We ran r2SCAN on a trigonal BiCdSb(11-20) slab (P3m1, #156) (thickness t = 10.6 Å) (remark: doubtful) and found that its density of states within about 0.2 eV of the Fermi energy is 0.368 states/eV per atom.

We ran PBEsol on a tetragonal AlCoMn2(110) slab (P4mm, #99) (thickness t = 6.0 Å) (remark: doubtful) and found that its density of states within about 0.2 eV of the Fermi energy is 0.765 states/eV per atom, its spin polarization P close to the Fermi level is 19.02 % and its largest atomic spin magnetic moment is 2.724 Bohr magnetons.

We ran PBEsol on the (010) surface of Sc3SiSe2 (C2/c) (17.2 Å film) and found that its density of states within about 0.2 eV of the Fermi energy is 0.410 states/eV per atom.

When trigonal AgCo3Cu2 (P3m1, #156) is calculated with HSE06, the density of states within about 0.2 eV of the Fermi energy is 0.346 states/eV per atom, the spin polarization P close to the Fermi level is -39.35 % and the largest atomic spin magnetic moment is 2.147 Bohr magnetons.

We ran r2SCAN on a tetragonal Rh3Si(101) slab (I4/mcm, #140) (thickness t = 8.6 Å) and found that its density of states within about 0.2 eV of the Fermi energy is 0.873 states/eV per atom.

When ScGeTe (P4/nmm) is calculated with PBEsol, the density of states within about 0.2 eV of the Fermi energy is 0.475 states/eV per atom, the isotropic shear modulus μ (Hill approximation) is 46.27 GPa, the isotropic Young's modulus in the Voigt–Reuss–Hill (VRH) scheme is 114.9 GPa, the c11 is 138.2 GPa, the c12 is 57.42 GPa and the c13 is 41.83 GPa.

We ran LDA on a tetragonal MgTi(101) slab (P4/nmm, #129) (thickness t = 10.9 Å) and found that its density of states within about 0.2 eV of the Fermi energy is 0.810 states/eV per atom.

When hexagonal AgErSi (P-62m, #189) is calculated with HSE06, the density of states within about 0.2 eV of the Fermi energy is 0.110 states/eV per atom, the spin polarization P close to the Fermi level is 4.33 % and the largest atomic spin magnetic moment is 3.029 Bohr magnetons.

When HfW3C4 (C2/m) is calculated with r2SCAN, the density of states within about 0.2 eV of the Fermi energy is 0.325 states/eV per atom.

We ran PBEsol on a trigonal Al4Cu2Ni3Pt(11-20) slab (P3m1, #156) (thickness t = 8.0 Å) and found that its density of states within about 0.2 eV of the Fermi energy is 0.520 states/eV per atom.

When cubic FeGaRhZr (F-43m, #216) is calculated with r2SCAN+SOC, the density of states within about 0.2 eV of the Fermi energy is 0.105 states/eV per atom.

We ran HISS+SOC on a (110)-oriented film of GaNiTa (around 12 angstroms thick, outermost gallium swapped out for indium) and found that its density of states within about 0.2 eV of the Fermi energy is 0.397 states/eV per atom.

When the (11-20) surface of Hf4C2AsSe (P-6m2) (8.5 Å film) is calculated with HSEsol, the density of states within about 0.2 eV of the Fermi energy is 0.347 states/eV per atom.

When the (001) surface of Pt5Pd4 (Immm) (11.7 Å film) is calculated with PBEsol, the density of states within about 0.2 eV of the Fermi energy is 1.903 states/eV per atom.

When a hexagonal AgAu3Pd3(0001) slab (P6_3/m, #176) (thickness t = 11.7 Å) is calculated with PBEsol, the density of states within about 0.2 eV of the Fermi energy is 0.768 states/eV per atom.

We ran optB86b-vdW on a (10-10) film of Mg3Sc3Pd2Au (about 12 Å thick (on the ordered crystal's own axes), with In for the outermost Mg) and found that its density of states within about 0.2 eV of the Fermi energy is 0.825 states/eV per atom.

We ran vdW-DF-cx on the (010) surface of Ti5TaN6 (C2/m) (4.5 Å film) and found that its density of states within about 0.2 eV of the Fermi energy is 0.584 states/eV per atom.

We ran HSE06 on the (101) surface of MgLa4Cu (P4/mmm) (10.6 Å film) and found that its density of states within about 0.2 eV of the Fermi energy is 0.874 states/eV per atom.

We ran HSE06 on monoclinic In2Zn4Zr3 (C2/m, #12) and found that its density of states within about 0.2 eV of the Fermi energy is 0.339 states/eV per atom.

When a (111)-oriented film of GaRh3 (around 13 angstroms thick, outermost gallium swapped out for aluminum) is calculated with r2SCAN, the density of states within about 0.2 eV of the Fermi energy is 1.124 states/eV per atom.

We ran r2SCAN+SOC on a tetragonal AlBaMgPt2(100) slab (I-4m2, #119) (thickness t = 4.3 Å) (remark: doubtful) and found that its density of states within about 0.2 eV of the Fermi energy is 0.523 states/eV per atom.

We ran r2SCAN on a cubic MgO8Ti4(001) slab (F-43m, #216) (thickness t = 4.2 Å) and found that its density of states within about 0.2 eV of the Fermi energy is 0.463 states/eV per atom.

We ran r2SCAN+D3(BJ) on a rhombohedral AlCaCuZn(11-20) slab (R3m, #160) (thickness t = 8.5 Å) and found that its density of states within about 0.2 eV of the Fermi energy is 0.457 states/eV per atom.

When a tetragonal As2U(100) slab (P4/nmm, #129) (thickness t = 5.9 Å) is calculated with LDA, the density of states within about 0.2 eV of the Fermi energy is 2.158 states/eV per atom, the spin polarization P close to the Fermi level is 83.76 % and the largest atomic spin magnetic moment is 1.727 Bohr magnetons.

We ran LDA on a tetragonal VW2(001) slab (I4/mmm, #139) (thickness t = 18.5 Å) and found that its density of states within about 0.2 eV of the Fermi energy is 0.942 states/eV per atom.

We ran MS-B86bl on a tetragonal AlMoNi2(110) slab (P4/mmm, #123) (thickness t = 3.8 Å) and found that its density of states within about 0.2 eV of the Fermi energy is 0.821 states/eV per atom.

When orthorhombic BaNi2Si (Pmmn, #59) is calculated with r2SCAN, the density of states within about 0.2 eV of the Fermi energy is 0.443 states/eV per atom.

When the (11-20) surface of MgNi4P2 (R-3m) (9.4 Å film) is calculated with PBEsol, the density of states within about 0.2 eV of the Fermi energy is 0.678 states/eV per atom.

When a monoclinic Ge4NbTa(110) slab (C2/m, #12) (thickness t = 9.4 Å) is calculated with PBEsol, the density of states within about 0.2 eV of the Fermi energy is 0.560 states/eV per atom.

We ran optB88-vdW on the (110) surface of CaYAuSn (F-43m) (10.3 Å film) (remark: doubtful) and found that its density of states within about 0.2 eV of the Fermi energy is 0.309 states/eV per atom.

We ran HSE06 on an orthorhombic C4FeSc3(010) slab (Immm, #71) (thickness t = 8.6 Å) and found that its density of states within about 0.2 eV of the Fermi energy is 0.211 states/eV per atom, its spin polarization P close to the Fermi level is -20.84 % and its largest atomic spin magnetic moment is 2.913 Bohr magnetons.

We ran PBEsol on the (110) surface of Li2CaGe (Fm-3m) (9.3 Å film) and found that its density of states within about 0.2 eV of the Fermi energy is 0.071 states/eV per atom.